DFT results

| crystal | case | method | workfunction [eV] |
|---|---|---|---|
| Ir2Ni | slab cut parallel to the (001) plane, about 12 Å thick ({110} on the underlying cubic axes) | rev-vdW-DF2 | 5.0 |